Compound; System; Method; Remark; Result
bare α-quartz SiO2(0001), closed by siloxane bridges; "etch step (*O)3SiF + H2O(g) → (*O)2SiF(OH) + *OH (H2O breaking the Si-O back bond; once the site has reacted with 1 HF), 1.44 nm² cell"; transition-state theory on rev-vdW-DF2//r2SCAN+rVV10; r2SCAN+rVV10 missed its lab check on barriers; "log10 of the rate of passage through the TS in s⁻¹ per free site from the gas-phase reactant at 1 Torr and 25 °C -13.3; log10 of the rate of passage through the TS in s⁻¹ per free site from the gas-phase reactant at 1 Torr and 250 °C -6.7; log10 of the rate of passage through the TS in s⁻¹ per free site from the gas-phase reactant at 1 Torr and 600 °C -3.1; log₁₀[k(25 °C)/s⁻¹] for reaction from the adsorbed complex -7.4; log₁₀[k(250 °C)/s⁻¹] for reaction from the adsorbed complex 0.5"
slab of Ge(111) whose top-layer atoms are each capped with one H; etch step (*Ge)Ge(OH)3 + HF(g) → *GeH + GeF(OH)3(g) (HF breaking the last Ge-Ge back bond), 1.25 nm² cell; transition-state theory on rev-vdW-DF2//r2SCAN+rVV10; r2SCAN+rVV10 missed its lab check on barriers; "log10 of the rate of passage through the TS in s⁻¹ per free site from the gas-phase reactant at 1 Torr and 25 °C -19.1; log10 of the rate of passage through the TS in s⁻¹ per free site from the gas-phase reactant at 1 Torr and 250 °C -10.1; log10 of the rate of passage through the TS in s⁻¹ per free site from the gas-phase reactant at 1 Torr and 600 °C -5.3; log₁₀[k(25 °C)/s⁻¹] for reaction from the adsorbed complex -17.5; log₁₀[k(250 °C)/s⁻¹] for reaction from the adsorbed complex -4.7; log₁₀[k(600 °C)/s⁻¹] for reaction from the adsorbed complex 2.2"
Si(100)(2×1) with two H atoms per dimer (one on each Si); etch step (*Si)2(*SiH)Si• + HCl(g) → (*Si)2(*SiH)SiCl + H(g) (the dangling bond taking Cl from HCl), 1.18 nm² cell; transition-state theory on rev-vdW-DF2//r2SCAN+rVV10; "r2SCAN+rVV10 missed its lab check on barriers; semilocal DFT tends to lower or remove radicals' barriers"; "log10 of the rate of passage through the TS in s⁻¹ per free site from the gas-phase reactant at 1 Torr and 25 °C -2.8; log10 of the rate of passage through the TS in s⁻¹ per free site from the gas-phase reactant at 1 Torr and 250 °C 0.1; log10 of the rate of passage through the TS in s⁻¹ per free site from the gas-phase reactant at 1 Torr and 600 °C 1.9; log₁₀[k(25 °C)/s⁻¹] for reaction from the adsorbed complex 2.3; log₁₀[k(250 °C)/s⁻¹] for reaction from the adsorbed complex 6.9; log₁₀[k(600 °C)/s⁻¹] for reaction from the adsorbed complex 9.4"